Simulation summary

Crystal	Symmetry	Case	Theory	Remark	Result
Si	-	Ru(i), charge +1, spin 1/2, about D2d symmetry, nucleus: Si with 4 Si at 2.35 to 2.36 Å, 4.53 Å from the atom with the most spin, mean of 4 alike	PBEsol on HSE06 geometries	-	net spin on the atom (in its Voronoi cell) 0.017 electrons
monoclinic HfO2	-	nearest-neighbor N(i)–H(i) pair, charge +1, spin 1/2, about C1 symmetry, nucleus: Hf with 7 O at 2.07 to 2.29 Å and 1 N at 2.69 Å, 2.69 Å from the atom with the most spin	r2SCAN on HSE06 geometries	this charge is never the stable one	net spin on the atom (in its Voronoi cell) -0.001 electrons
beta-Si3N4	-	nearest-neighbor H(i)–V(N) pair, charge -3, spin 1/2, on the N site with 3 Si at a mean 1.74 Å, about Cs symmetry, nucleus: Si with 4 N at 1.71 to 1.75 Å, 5.01 Å from the atom with the most spin, mean of 2 alike	PBEsol on HSE06 geometries	-	net spin on the atom (in its Voronoi cell) 0.016 electrons
4H-SiC	-	nearest-neighbor V(Si)–O(C) pair, 4H polytype, charge +1, spin 3/2, on the hexagonal site of C and the quasi-cubic site of Si, about Cs symmetry, nucleus: Si with 4 C at 1.83 to 1.89 Å, 1.83 Å from the atom with the most spin, mean of 2 alike	HSE06 hybrid DFT	a state with opposed spins is lower; not HSE06's ground state	net spin on the atom (in its Voronoi cell) 0.010 electrons; net s spin on the atom (in its PAW sphere) -0.004 electrons; net p spin on the atom (in its PAW sphere) -0.009 electrons; net d spin on the atom (in its PAW sphere) 0.012 electrons
alpha-quartz SiO2	P3221	nearest-neighbor O(i)–C(Si) pair, charge +1, spin 1/2, about C1 symmetry, nucleus: Si with 4 O at 1.61 Å, 3.2 Å from the atom with the most spin	PBEsol on HSE06 geometries	-	net spin on the atom (in its Voronoi cell) 0.000 electrons